First-principles data

With r²SCAN + SOC, we obtain for B2LuRh3 (P6/mmm) (remark: not checked against measurements) a specific Sharvin conductance, (0001) plane of 0.973 ×10¹⁵ S/m², a specific Sharvin conductance, (10-10) plane of 0.318 ×10¹⁵ S/m², a specific Sharvin conductance, (11-20) plane of 0.323 ×10¹⁵ S/m², a specific Sharvin conductance, (10-11) plane of 0.829 ×10¹⁵ S/m² and a mean ballistic G/A, averaged over all planes of 0.592 ×10¹⁵ S/m².

Calculations on a Be substitutional in bcc tungsten with PBEsol (remark: this method missed its lab check) yield a principal value of the isotropic elastic dipole tensor, P (positive = expansive) of -9.3 eV.

With ωB97M-V//ωB97X-D3(BJ), we obtain for gaseous Te(vinyl)2 (name: divinyltellurium) (remark: the ion is at best metastable) an excess-electron orbital RMS radius (optimised anion) of 2.3 angstrom.

Calculations on an isolated Cl⁰–Ba⁰ atom pair (lowest electronic state found, relative to the separate atoms) with scalar-relativistic Hartree-Fock (remark: not checked against measurements) yield a V(r = 0.25 Å) of 9766.2 eV, a V(r = 0.3 Å) of 6426.6 eV, a V(r = 0.35 Å) of 4330.8 eV, a V(r = 0.4 Å) of 3043.8 eV, a V(r = 0.45 Å) of 2220.4 eV and a V(r = 0.5 Å) of 1667.9 eV.

Calculations on the reaction Al* + 3 F* + 3 C2H6(g) → Al vacancy + Al(C2H5)3(g) + 3 HF(g) at a top Al atom (originally bonded to 3 F and 3 O) on fluorinated α-Al2O3(0001), with 10.2 F per nm² (in a rebuilt form of the surface, 1.37 nm² cell) with ωB97M-V//r²SCAN+rVV10 (remark: r2SCAN+rVV10 missed its lab check on which materials etch; the starting site has a lower form; the surface has many rebuilt forms, and lower ones may exist) yield an overall reaction energy per removed atom of 10.66 eV.

Calculations on a N–Hf defect pair (N(O)–Hf(Ga)) in β-gallium oxide (charge 0, at a 4-fold site of O and a 6-fold site of Ga, C1 symmetry, atom: the defect's N, with 3 Ga and 1 Hf as neighbours) with r²SCAN yield an on-site force constant along the stiffest axis (all other atoms fixed) of 31.9 eV/Å², an intermediate principal value of the onsite force-constant tensor Φii (all other atoms clamped) of 19.0 eV/Å² and a lowest eigenvalue of the single-atom Hessian (all other atoms frozen) of 15.2 eV/Å².

With HSE06 on r²SCAN geometries, we obtain for an O atom (bonded to 1 In, 1 Ga and 1 Zn; 3.32 Å from the defect) at an O vacancy (charge 0; the missing O was bonded to 2 In and 1 Zn; nearest metals Zn at 1.7 Å, In at 1.8 Å, In at 2.3 Å, Ga at 3.2 Å and Ga at 3.2 Å) in melt-quenched amorphous InGaZnO4 (quench rate 270 K/ps) (remark: such values missed their lab check; a learned potential made the glass) a ¹⁷O QCC (C_Q) of 4.72 MHz.

With rev-vdW-DF2 on r²SCAN+rVV10 geometries, we obtain for the reaction Si-O + H2 → Si-H + H-O of one molecule with one Si-O bond in Si28B6P4O75 glass (a borophosphosilicate with Si, B and P in the atomic proportions 14:3:2) (at one 1.62 Å bond picked as typical, with the attacked Si bonded to 4 O, and the leaving O to 2 Si at an angle of 136° to the bond) (remark: not checked against measurements; the glass is a bond-switching model) a reactant complex energy with respect to the isolated molecule and the empty glass of 0.25 eV.